DFT results

Formula	Space group	Case	Method	Result	measured
orthorhombic Y3Ag	#62	-	rev-vdW-DF2	volume 28.2 Å³/atom	-
Y5CuS4	I4/m	temperature: 300, mass of: Cu, mass: 254.0	Boltzmann equation in the hybrid HSE06, with Cu's mass set to 254	mean width of the phonons, as a share of their frequency, at 300 K by the Boltzmann equation in HSE06, with one element's mass changed 0.76 %; share of the lattice thermal conductivity that is tunnelling between modes at 300 K by the Boltzmann equation in HSE06, with one element's mass changed 1.36 %; share of the heat-carrying phonons' scattering that is by four-phonon collisions at 300 K by the Boltzmann equation in HSE06, with one element's mass changed 6.1 %; free path beyond which half of the heat is carried at 300 K by the Boltzmann equation in HSE06, with one element's mass changed 84.3 nm	-
tetragonal LaSnO	#129	-	r2SCAN+rVV10	calculated band gap 0.00 eV	-
Zn3Ta2O8	C2/c	-	DFT (r2SCAN)	density 7.81 g/cm³; energy above competing phases 10 meV/atom; cohesive energy 5.71 eV/atom	-
Ti4N3	R-3m	double counting: following, bands: r2scan, kelvin: 600, wavelength: 5000	r2SCAN+DMFT at 600 K with no U on the anions, paramagnetic, from the conductivity under 0.5 eV	plasma energy of the conductivity under 0.5 eV by DMFT 4.05 eV	-
tetragonal K2AlF5 (dipotassium pentafluoroaluminate)	#123	-	Boltzmann equation in r2SCAN	mean width of the phonons, as a share of their frequency, in r2SCAN at 300 K 8.4 %	-
monoclinic Cd2Zn2TeS3	#5	-	r2SCAN+rVV10	shear modulus 22 GPa; Young's modulus 60 GPa	-
spinel CuRh2S4	Fd-3m	-	DFT (r2SCAN)	root-mean-square Fermi velocity 1.74 10⁵ m/s; plasma frequency along a 1.88 eV; plasma frequency along b 1.88 eV; plasma frequency along c 1.88 eV	-
orthorhombic TiGaSi	#63	gap: HSE06, wavelength: 365, period: 100, width: 30, height: 150	PBEsol, with independent particles	film's refractive index n at 365 nm 3.33; film's extinction coefficient k at 365 nm 2.88	-
tetragonal Ta5W3	#123	-	DFT (r2SCAN)	density 17.67 g/cm³; energy above competing phases 2 meV/atom; cohesive energy 8.04 eV/atom; states at Fermi level 0.86 per eV per atom	-
(2 1 0) cubic Mg4TeS3 surface	#221	-	DFT (r2SCAN)	surface energy 0.40 J/m2	-
orthorhombic calcium zirconium trioxide	-	-	DFT (r2SCAN)	lattice thermal conductivity along a at 300 K by the Boltzmann equation in r2SCAN 3.97 W/(m K); lattice thermal conductivity along b at 300 K by the Boltzmann equation in r2SCAN 4.52 W/(m K); lattice thermal conductivity along c at 300 K by the Boltzmann equation in r2SCAN 4.45 W/(m K); free path beyond which half of the heat is carried at 300 K by the Boltzmann equation in r2SCAN 24.1 nm; mean lattice thermal conductivity with one isotope of each element at 300 K by the Boltzmann equation in r2SCAN 4.35 W/(m K); share of the heat-carrying phonons' scattering that is by four-phonon collisions at 300 K by the Boltzmann equation in r2SCAN 15.5 %	thermal conductivity = 4.6 W/(m K) (commercial dielectric ceramic grade)
trigonal Bi4Al2S9	#165	-	Boltzmann equation in r2SCAN+rVV10	share of the lattice thermal conductivity that is tunnelling between modes at 300 K by the Boltzmann equation in r2SCAN 33.34 %; ratio of the best direction's lattice thermal conductivity to the worst's at 300 K by the Boltzmann equation in r2SCAN 1.29; lattice thermal conductivity in its worst direction at 300 K by the Boltzmann equation in r2SCAN 1.11 W/(m K); mean width of the phonons, as a share of their frequency, at 300 K by the Boltzmann equation in r2SCAN 4.23 %; mean lattice thermal conductivity at 300 K by the Boltzmann equation in r2SCAN 1.22 W/(m K)	-
trigonal Sr3Ge6O9N4	#143	-	DFT (r2SCAN)	net moment 0.00 μB/atom	-
marcasite lithium superoxide	-	-	DFT (r2SCAN)	density 2.41 g/cm³; energy above competing phases 40 meV/atom; cohesive energy 3.41 eV/atom	-
CaZrTi2O7	P-1	-	r2SCAN+rVV10	density 4.48 g/cm³; energy above competing phases -5 meV/atom; cohesive energy 7.01 eV/atom	-